{"compound": "H interstitial close to the Si(001)/Si2N2O interface", "system": "1.0 Å from interface 1 into the Si, q = +1: bonded to 1 Si, q = -1: bonded to 1 Si", "method": "DFT-HSE06", "remark": "one site in one model; one charge is only metastable; includes a wider rearrangement of the stack; its depth differs with its charge; this method missed its lab check; includes rebonding", "mass-weighted displacement ΔQ between the charge states (+1/-1) [amu^½ Å]": 12.5}
{"compound": "α-quartz SiO2", "space_group": "P3221", "system": "C_O-As_Si associate, net spin moment: 0 μB for charge -1, 1 μB for charge -2, metastable defect configuration for charge -1", "method": "HISS", "remark": "it has rearranged away from the named sites; one charge is never the lowest (negative U); the pair isn't bound at some charges", "mass-weighted displacement ΔQ between the charge states (-1/-2) [amu^½ Å]": 5.56, "largest displacement of an atom between the charge states (-1/-2) [Å]": 0.47}
{"compound": "diamond cubic Si", "system": "Te_Si-Bi_Si associate, net magnetization 0 μB (q = +1), 1 μB (q = 0)", "method": "DFT-r2SCAN", "remark": "it has rearranged away from the named sites; depends on the cell's size", "mass-weighted displacement ΔQ between the charge states (+1/0) [amu^½ Å]": 0.73, "largest displacement of an atom between the charge states (+1/0) [Å]": 0.05}
{"compound": "β-Ga2O3", "system": "v_O-C_O associate, at O sites with 3 Ga neighbors (average 1.91 Å) and 4 Ga neighbors (average 2.01 Å), spin moment 0 μB in the 0 charge state and 1 μB in the -1 charge state", "method": "HISS", "remark": "one charge is never the lowest (negative U)", "mass-weighted displacement ΔQ between the charge states (0/-1) [amu^½ Å]": 8.85, "largest displacement of an atom between the charge states (0/-1) [Å]": 1.00}
{"compound": "wurtzite GaN", "space_group": "P63mc", "system": "v_N-O_N associate, net magnetization 1 μB (q = +1), 0 μB (q = 0)", "method": "DFT-HSE06", "mass-weighted displacement ΔQ between the charge states (+1/0) [amu^½ Å]": 2.80, "largest displacement of an atom between the charge states (+1/0) [Å]": 0.15}
{"compound": "sapphire (Al2O3)", "system": "Ge_Al, net magnetization 0 μB (q = -1), 1 μB (q = -2)", "method": "DFT-HSE06", "remark": "one charge is never the lowest (negative U)", "mass-weighted displacement ΔQ between the charge states (-1/-2) [amu^½ Å]": 4.42, "largest displacement of an atom between the charge states (-1/-2) [Å]": 0.48}
{"compound": "tetragonal rutile SnO2", "system": "Ga_Sn, net spin moment: 2 μB for charge +1, 1 μB for charge 0, metastable defect configuration for charge 0", "method": "DFT-HSE06", "mass-weighted displacement ΔQ between the charge states (+1/0) [amu^½ Å]": 3.32, "largest displacement of an atom between the charge states (+1/0) [Å]": 0.18}
{"compound": "monoclinic ZrO2", "space_group": "P21/c", "system": "Sr on Zr's site, net spin 1 μB at charge +1 and 0 μB at charge 0", "method": "DFT-HSE06", "remark": "the same atoms are lower as another defect", "mass-weighted displacement ΔQ between the charge states (+1/0) [amu^½ Å]": 3.30, "largest displacement of an atom between the charge states (+1/0) [Å]": 0.31}
{"compound": "periclase (MgO)", "system": "Na_Mg, net magnetization 1 μB (q = 0), 0 μB (q = -1)", "method": "DD-r²SCAN", "mass-weighted displacement ΔQ between the charge states (0/-1) [amu^½ Å]": 1.55, "largest displacement of an atom between the charge states (0/-1) [Å]": 0.14}
{"compound": "bixbyite In2O3", "space_group": "Ia-3", "system": "H_i-N_O associate, net spin moment: 1 μB for charge +1, 0 μB for charge 0, metastable defect configuration for charge 0", "method": "DFT-HSE06", "remark": "one charge is never the lowest (negative U)", "mass-weighted displacement ΔQ between the charge states (+1/0) [amu^½ Å]": 2.77, "largest displacement of an atom between the charge states (+1/0) [Å]": 0.24}
{"compound": "monoclinic ZnGaInO4", "space_group": "P2/m", "system": "v_Ga-Zn_Ga associate, no cation disorder, net spin moment per supercell 4 μB in charge state +2 and 3 μB in charge state +1", "method": "DD-r²SCAN", "remark": "the same atoms are lower as another defect", "mass-weighted displacement ΔQ between the charge states (+2/+1) [amu^½ Å]": 4.42, "largest displacement of an atom between the charge states (+2/+1) [Å]": 0.28}
{"compound": "ordered Hf0.5Zr0.5O2", "space_group": "Pc", "system": "N_O, O site, 1 Hf + 2 Zr neighbours at a mean 2.11 Å, net moment 0 μB at charge +3 and 1 μB at charge +2, metastable form at charge +2", "method": "DD-r²SCAN", "remark": "it has rearranged away from the named sites", "mass-weighted displacement ΔQ between the charge states (+3/+2) [amu^½ Å]": 5.27, "largest displacement of an atom between the charge states (+3/+2) [Å]": 0.66}
{"compound": "C-type Y2O3", "system": "Sb_Y, Y site with 6 O ligands, mean bond length 2.28 Å, net spin moment 1 μB when the charge is -3 and 0 μB when it is -4", "method": "HISS", "remark": "it has rearranged away from the named sites; one charge is never the lowest (negative U); the same atoms are lower as another defect", "mass-weighted displacement ΔQ between the charge states (-3/-4) [amu^½ Å]": 3.10, "largest displacement of an atom between the charge states (-3/-4) [Å]": 0.22}
{"compound": "argutite (GeO2)", "system": "Al_Ge, net magnetization 1 μB (q = 0), 0 μB (q = -1)", "method": "HISS", "mass-weighted displacement ΔQ between the charge states (0/-1) [amu^½ Å]": 2.41, "largest displacement of an atom between the charge states (0/-1) [Å]": 0.20}
{"compound": "ZnTe", "space_group": "F-43m", "system": "Co on Zn's site, net spin 3 μB at charge 0 and 2 μB at charge -1", "method": "DD-r²SCAN", "mass-weighted displacement ΔQ between the charge states (0/-1) [amu^½ Å]": 2.70, "largest displacement of an atom between the charge states (0/-1) [Å]": 0.13}
{"compound": "fluorite CaF2", "system": "Y_Ca, net magnetization 0 μB (q = +1), 1 μB (q = 0)", "method": "DFT-HSE06", "remark": "one charge is never the lowest (negative U)", "mass-weighted displacement ΔQ between the charge states (+1/0) [amu^½ Å]": 2.59, "largest displacement of an atom between the charge states (+1/0) [Å]": 0.17}
{"compound": "Ga-site vacancy close to the SiO2/GaN(1-100) interface", "system": "6.2 Å into the GaN from interface 2, site bonded to 4 N", "method": "DFT-HSE06", "remark": "one site in one model; the defect moves or rebonds away from this site; this method missed its lab check; includes rebonding", "mass-weighted displacement ΔQ between the charge states (+2/0) [amu^½ Å]": 11.9}
{"compound": "wurtzite AlN", "system": "v_N-Ge_Al associate, net magnetization 1 μB (q = +1), 0 μB (q = 0)", "method": "DD-r²SCAN", "mass-weighted displacement ΔQ between the charge states (+1/0) [amu^½ Å]": 1.71, "largest displacement of an atom between the charge states (+1/0) [Å]": 0.15}
{"compound": "4H-SiC", "space_group": "P63mc", "system": "v_Si-Ga_Si associate, both defect sites at hexagonal (h) Si positions, net magnetization 2 μB in charge state -1 and 3 μB in charge state -2", "method": "DFT-r2SCAN", "remark": "the same atoms are lower as another defect; the spin is unsure; may be a broken-symmetry spin state; the pair isn't bound at some charges", "mass-weighted displacement ΔQ between the charge states (-1/-2) [amu^½ Å]": 0.59, "largest displacement of an atom between the charge states (-1/-2) [Å]": 0.05}
{"compound": "zinc-blende SiGe", "space_group": "F-43m", "system": "Ir on Si's site, an ordered alloy, net spin 1 μB at charge 0 and 0 μB at charge -1", "method": "HISS", "remark": "the same atoms are lower as another defect; the spin is unsure", "mass-weighted displacement ΔQ between the charge states (0/-1) [amu^½ Å]": 3.25, "largest displacement of an atom between the charge states (0/-1) [Å]": 0.15}
{"compound": "cubic GaP", "system": "Pt_Ga, net magnetization 1 μB (q = -2), 0 μB (q = -3)", "method": "HISS", "mass-weighted displacement ΔQ between the charge states (-2/-3) [amu^½ Å]": 2.38, "largest displacement of an atom between the charge states (-2/-3) [Å]": 0.11}
{"compound": "cubic BN", "space_group": "F-43m", "system": "Cr_B, net magnetization 2 μB (q = +1), 3 μB (q = 0)", "method": "HISS", "mass-weighted displacement ΔQ between the charge states (+1/0) [amu^½ Å]": 1.02, "largest displacement of an atom between the charge states (+1/0) [Å]": 0.11}
{"compound": "rutile TiO2", "space_group": "P42/mnm", "system": "Y_Ti, net magnetization 1 μB (q = 0), 0 μB (q = -1)", "method": "DFT-HSE06", "remark": "depends on the cell's size", "mass-weighted displacement ΔQ between the charge states (0/-1) [amu^½ Å]": 3.08, "largest displacement of an atom between the charge states (0/-1) [Å]": 0.24}
{"compound": "near-interface O vacancy at SiO2 on fully relaxed Si0.5Ge0.5(001)", "system": "within a-SiO2, 3.1 Å beyond interface 1, first shell of 2 Si", "method": "DFT-HSE06", "remark": "one site in one model; one charge is only metastable; not converged with the cell's size; this method missed its lab check", "mass-weighted displacement ΔQ between the charge states (+2/+1) [amu^½ Å]": 4.4}